First-principles data

HfTaN in Pm; r²SCAN; mean distance from the Ta site to its 3 nearest neighbours 2.190 Å